{"compound": "orthorhombic In₂Ga₂NP₂As", "space_group": "Pmm2, No. 25", "method": "optB88-vdW", "remark": "doubtful: it includes the strain energy of another functional's geometry", "energy of mixing from In4NP2As and Ga4NP2As in the Pmm2 structure [meV/atom]": 42.86}